Calculated properties

MgYAu2Hg2 (P-3m1) was studied in GGA-PBEsol, where its volume equals 21 Å³ per atom.